Calculated properties

SnAlCuSe4 [I-4], (001) in-plane biaxial strain of +2% / LAK / E_strain 3.201 meV per atom / mean biaxial stress (tension positive) 0.950 GPa
Lu2AsBi [R-3m], +1.2% biaxial strain in the (0001) plane / CHGNet 0.3.0 (machine-learned potential) / E_strain 0.823 meV per atom / mean biaxial stress (tension positive) 0.365 GPa
Al3CuNbTa [R3m], -2% uniaxial strain parallel to [1-100] / DFT (PBEsol) / E_strain 5.611 meV per atom / applied uniaxial stress (σ > 0 for tension) -6.165 GPa
brookite TiO2 [Pbca], +1.6% uniaxial strain along [001] / DFT (PBEsol) / E_strain 1.743 meV per atom / applied uniaxial stress (σ > 0 for tension) 3.283 GPa
MoS3 [Imma], (001) in-plane biaxial strain of -1% / CHGNet 0.3.0 (machine-learned potential) / E_strain 1.361 meV per atom / mean biaxial stress (tension positive) -1.098 GPa
bcc Na, (111) in-plane biaxial strain of -0.75% / EAM (force field) / E_strain 0.227 meV per atom / mean biaxial stress (tension positive) -0.124 GPa
wurtzite BeO [P63mc], +2% biaxial strain in the (10-10) plane / rMS-RPBEl / E_strain 7.808 meV per atom / mean biaxial stress (tension positive) 8.938 GPa
rutile SnO2 [P42/mnm], +1.6% uniaxial strain along [110], other dimensions held / PET-OMat-S (machine-learned potential) / E_strain 3.341 meV per atom / applied uniaxial stress (σ > 0 for tension) 5.157 GPa
Rb2AuCuSe2 [C2/m], -1% uniaxial strain along [001] / SevenNet-0 (machine-learned potential) / E_strain 0.287 meV per atom / applied uniaxial stress (σ > 0 for tension) -0.260 GPa
alpha-Ti, +1.8% shear deformation between [0001] and [11-20] / PET-OMAD-S (machine-learned potential) / E_strain 0.630 meV per atom / shear stress 0.716 GPa
LuFrSe2 [R-3m], (10-10) in-plane biaxial strain of +1.6% / SCAN+rVV10 / E_strain 3.900 meV per atom / mean biaxial stress (tension positive) 1.312 GPa
NiCu2 [I4/mmm], -0.8% uniaxial strain along [110] / PET-OMAD-S (machine-learned potential) / E_strain 0.185 meV per atom / applied uniaxial stress (σ > 0 for tension) -0.669 GPa